| compound | case | theory | remark | result |
|---|---|---|---|---|
| amorphous InGaZnO4 quenched at 270 K/ps | O atom (bonded to 1 Ga and 2 Zn; 3.08 Å from the defect) at an O vacancy holding one H (charge +1; as H on metal; the missing O was bonded to 2 In and 2 Ga; nearest metals Ga at 1.9 Å, In at 2.2 Å, Ga at 2.6 Å, In at 2.8 Å and In at 3.5 Å) | HSE06 on r2SCAN geometries | such values missed their lab check; a learned potential made the glass; the sign means little, as η is near 1 | quadrupole coupling C_Q of ¹⁷O -4.01 MHz |
| a-SiO2 with an OH site density of 4.1 sites/nm² | reaction O-H* + RuCpEt(CO)2 → O-Ru(C5H5)(CO)2* + C2H6 (RuCpEt(CO)2 = dicarbonyl(cyclopentadienyl)(ethyl)ruthenium), 1.45 nm² slab cell, gas phase at 10 Pa | transition-state theory on rev-vdW-DF2//r2SCAN+rVV10 | this method missed its lab check on sticking probabilities; an approximate top, which may be no true saddle; one patch of a glass that a learned potential made; the slab has a lower form | Arrhenius activation energy of the reaction from the adsorbed state (250 °C) 0.98 eV; log10 of the rate constant of the reaction from the adsorbed state in s⁻¹ (250 °C) 4.7; log10 of the reverse rate constant in s⁻¹ (250 °C) -1.6; log10 of the reaction probability per collision (250 °C) -6.4 |